First-principles data

Formula & Symmetry & Method & Bulk modulus K [GPa] \\
\hline
rhombohedral TiTa4S10 & R3m & r2SCAN+rVV10 & 52 \\
Rb2Ni3S4 & Fmmm & DFT-r2SCAN & 29 \\
orthorhombic ZrCuIn & Cmcm & DFT-r2SCAN & 116 \\
bilayer manganite Sr2LaMn2O7 & - & r2SCAN+U & 153 \\
tetragonal Zr2Ni2Rh4B & I4/mmm & DFT-r2SCAN & 222 \\
MnFeTi2O6 & P1 & r2SCAN+U & 180 \\
NbV3C2P2 & P3m1 & DFT-r2SCAN & 234 \\
tetragonal SmCo4B4 & P4_2/n & DFT-r2SCAN & 207 \\
monoclinic La3Al4Si2 & C2/m & DFT-r2SCAN & 75 \\
CrMnB & C2/m & DFT-r2SCAN & 176 \\
hexagonal CaIr3Ga2 & P6/mmm & DFT-r2SCAN & 173 \\
orthorhombic LaMn6Al6 & Imm2 & DFT-r2SCAN & 80 \\